Simulation summary

| Compound | Symmetry | Theory | Result |
|---|---|---|---|
| cubic AsPdS | P213, #198 | r2SCAN | share of sunlight that a flat surface absorbs 50 %; plasmonic quality −ε1/ε2 at 633 nm 0.00; reflectance at 633 nm 45 % |
| orthorhombic Au2Ca | Imma, #74 | r²SCAN+rVV10 | share of sunlight that a flat surface absorbs 40 %; plasmonic quality −ε1/ε2 at 633 nm 0.11; reflectance at 633 nm 49 % |
| Ti2CO | R-3m | r2SCAN | share of sunlight that a flat surface absorbs 39 %; plasmonic quality −ε1/ε2 at 633 nm 0.11; reflectance at 633 nm 58 %; transmittance of daylight through a film 10 nm thick 41 %; contrast of the reflectance between polarisations at 633 nm 10 points; ratio of the second-greatest to the greatest of the three principal plasma energies 1 |
| tetragonal Sb2SrZn | I4/mmm, #139 | r²SCAN+rVV10 | share of sunlight that a flat surface absorbs 52 %; plasmonic quality −ε1/ε2 at 532 nm 0.00; reflectance at 532 nm 33 %; transmittance of daylight through a film 10 nm thick 51 %; contrast of the reflectance between polarisations at 532 nm 7 points |
| cubic HfLiPd2 | Fm-3m, #225 | r2SCAN | share of sunlight that a flat surface absorbs 34 %; plasmonic quality −ε1/ε2 at 350 nm 0.00; reflectance at 350 nm 39 %; transmittance of daylight through a film 10 nm thick 52 %; contrast of the reflectance between polarisations at 350 nm 0 points; ratio of the second-greatest to the greatest of the three principal plasma energies 1 |
| cubic GaInPt | F-43m, #216 | r2SCAN | share of sunlight that a flat surface absorbs 24 %; plasmonic quality −ε1/ε2 at 633 nm 2.15; reflectance at 633 nm 80 %; transmittance of daylight through a film 10 nm thick 51 %; contrast of the reflectance between polarisations at 633 nm 0 points; ratio of the second-greatest to the greatest of the three principal plasma energies 1 |
| cubic MgPd2Tl | Fm-3m, #225 | r2SCAN | share of sunlight that a flat surface absorbs 27 %; plasmonic quality −ε1/ε2 at 633 nm 1.63; reflectance at 633 nm 71 %; transmittance of daylight through a film 10 nm thick 59 % |
| cubic AlCu2Li | Fm-3m, #225 | r2SCAN | share of sunlight that a flat surface absorbs 20 %; plasmonic quality −ε1/ε2 at 633 nm 3.22; reflectance at 633 nm 85 %; transmittance of daylight through a film 10 nm thick 56 %; contrast of the reflectance between polarisations at 633 nm 0 points; ratio of the second-greatest to the greatest of the three principal plasma energies 1 |
| tetragonal HgInMg | I4mm, #107 | r2SCAN | share of sunlight that a flat surface absorbs 17 %; plasmonic quality −ε1/ε2 at 250 nm 3.73; reflectance at 250 nm 82 %; transmittance of daylight through a film 10 nm thick 15 %; contrast of the reflectance between polarisations at 250 nm 5 points |
| hexagonal In3Sr | P63/mmc, #194 | r2SCAN | share of sunlight that a flat surface absorbs 29 %; plasmonic quality −ε1/ε2 at 532 nm 1.00; reflectance at 532 nm 70 %; transmittance of daylight through a film 10 nm thick 25 %; contrast of the reflectance between polarisations at 532 nm 13 points |
| rhombohedral GeLi3 | R-3m, #166 | r2SCAN | share of sunlight that a flat surface absorbs 54 %; plasmonic quality −ε1/ε2 at 555 nm 0.00; reflectance at 555 nm 37 %; transmittance of daylight through a film 10 nm thick 39 %; contrast of the reflectance between polarisations at 555 nm 23 points; ratio of the second-greatest to the greatest of the three principal plasma energies 1 |
| cubic AgAuMg2 | Fm-3m, #225 | r2SCAN | share of sunlight that a flat surface absorbs 18 %; plasmonic quality −ε1/ε2 at 633 nm 0.65; reflectance at 633 nm 71 %; transmittance of daylight through a film 10 nm thick 19 %; contrast of the reflectance between polarisations at 633 nm 0 points; ratio of the second-greatest to the greatest of the three principal plasma energies 1 |
| cubic Ga5Li7Pd4 | P-43m, #215 | r2SCAN | share of sunlight that a flat surface absorbs 20 %; plasmonic quality −ε1/ε2 at 633 nm 2.36; reflectance at 633 nm 82 %; transmittance of daylight through a film 10 nm thick 46 %; contrast of the reflectance between polarisations at 633 nm 0 points; ratio of the second-greatest to the greatest of the three principal plasma energies 1 |
| cubic CdTe3Y4 | Pm-3m, #221 | r²SCAN+rVV10 | share of sunlight that a flat surface absorbs 53 %; plasmonic quality −ε1/ε2 at 633 nm 0.02; reflectance at 633 nm 33 %; transmittance of daylight through a film 10 nm thick 58 %; contrast of the reflectance between polarisations at 633 nm 0 points |
| tetragonal Nb2Se | P4/nmm, #129 | r²SCAN+rVV10 | share of sunlight that a flat surface absorbs 44 %; plasmonic quality −ε1/ε2 at 633 nm 0.00; reflectance at 633 nm 52 % |
| tetragonal AuZr2 | I4/mmm, #139 | r2SCAN | share of sunlight that a flat surface absorbs 41 %; plasmonic quality −ε1/ε2 at 633 nm 0.03; reflectance at 633 nm 60 %; transmittance of daylight through a film 10 nm thick 19 %; contrast of the reflectance between polarisations at 633 nm 1 points; mean ε2 of the transitions between bands from 800 to 2500 nm 38.0 |
| tetragonal Pt6Si | P4/mmm, #123 | r2SCAN | share of sunlight that a flat surface absorbs 32 %; plasmonic quality −ε1/ε2 at 633 nm 0.44; reflectance at 633 nm 65 %; transmittance of daylight through a film 10 nm thick 23 %; contrast of the reflectance between polarisations at 633 nm 10 points; mean ε2 of the transitions between bands from 800 to 2500 nm 41.9 |
| orthorhombic Sn2Y | Cmcm, #63 | r2SCAN | share of sunlight that a flat surface absorbs 38 %; plasmonic quality −ε1/ε2 at 250 nm 0.67; reflectance at 250 nm 57 %; transmittance of daylight through a film 10 nm thick 26 % |
| antiperovskite PPt3Sr | - | r2SCAN | share of sunlight that a flat surface absorbs 45 %; plasmonic quality −ε1/ε2 at 532 nm 0.13; reflectance at 532 nm 57 %; transmittance of daylight through a film 10 nm thick 21 %; contrast of the reflectance between polarisations at 532 nm 8 points |
| Ta2CSe2 | P-3m1 | r2SCAN | share of sunlight that a flat surface absorbs 52 %; plasmonic quality −ε1/ε2 at 633 nm 0.00; reflectance at 633 nm 44 %; transmittance of daylight through a film 10 nm thick 49 % |
| cubic KRbSn4 | F-43m, #216 | r2SCAN | share of sunlight that a flat surface absorbs 13 %; plasmonic quality −ε1/ε2 at 555 nm 3.74; reflectance at 555 nm 87 %; transmittance of daylight through a film 10 nm thick 54 %; contrast of the reflectance between polarisations at 555 nm 0 points; ratio of the second-greatest to the greatest of the three principal plasma energies 1 |
| orthorhombic LuTe6Y | Amm2, #38 | r²SCAN+rVV10 | share of sunlight that a flat surface absorbs 42 %; plasmonic quality −ε1/ε2 at 633 nm 1.20; reflectance at 633 nm 65 %; transmittance of daylight through a film 10 nm thick 72 %; contrast of the reflectance between polarisations at 633 nm 57 points |
| hexagonal CaInMg | P-62m, #189 | r2SCAN | share of sunlight that a flat surface absorbs 36 %; plasmonic quality −ε1/ε2 at 532 nm 0.48; reflectance at 532 nm 61 %; transmittance of daylight through a film 10 nm thick 25 %; contrast of the reflectance between polarisations at 532 nm 10 points |
| Au2CdIn2 | P63/mmc | r2SCAN | share of sunlight that a flat surface absorbs 19 %; plasmonic quality −ε1/ε2 at 633 nm 1.32; reflectance at 633 nm 79 %; transmittance of daylight through a film 10 nm thick 22 % |